Computed values

We ran r2SCAN+rVV10 with HSE06 band edges on a Rh (111) contact to MoSSe monolayer (S side down) (remark: this method failed a lab check: a barrier's change between two contacts, against spectra) and found that its barrier height ΦBn is 0.74 eV and its barrier height ΦBp is 1.207 eV.
We ran r2SCAN with HSE06 band edges on a V3Si contact on Si (100), with Y segregation (remark: this method failed its lab check) and found that its barrier height ΦBn is 0.32 eV and its barrier height ΦBp is 0.80 eV.
We ran r2SCAN with HSE06 band edges on a VN contact on Ge (100) (remark: this method failed its lab check) and found that its barrier height ΦBn is 0.83 eV and its barrier height ΦBp is -0.18 eV.
We ran r2SCAN with HSE06 band edges on a TiAl contact on BP (001) (remark: this method failed a lab check: a barrier's change between two contacts on one III–V crystal; this method failed a lab check: a barrier's change between two nitrides or other such compounds on Si or Ge) and found that its barrier height ΦBn is 0.91 eV and its barrier height ΦBp is 1.04 eV.